PBE gives K$_{4}$NiAs$_{2}$ (Cmcm, orthorhombic) an a of 5.682 angstrom, a length of lattice vector b of 10.05 angstrom and a c-axis lattice parameter of 16.08 angstrom.

PBE predicts that HfZr2TiN4 (Imm2) has an a of 3.129 angstrom, a length of lattice vector b of 10.81 angstrom, a c-axis lattice parameter of 5.410 angstrom, a density ρ of 8.439 g/cm^3, an average nearest-neighbor distance ⟨d$_{NN}$⟩ of 2.231 angstrom and a minimum first-shell coordination distance d$_{min}$ of Ti of 2.217 angstrom.